DFT results

DFT-r2SCAN gives Pt2Cu3Al5 (P4/mmm) a density of 8.742 g/cm^3, an average nearest-neighbor distance of 2.596 Å, a length of lattice vector a of 3.092 Å, a c lattice constant of 14.22 Å and a mean first-shell distance at the Cu site of 2.727 Å.